Calculated properties

Within HSE06@PBE, BiSb3Se2Te4 (Pm, no. 6) is found to have a calculated direct gap E_g,dir of 0.438 eV.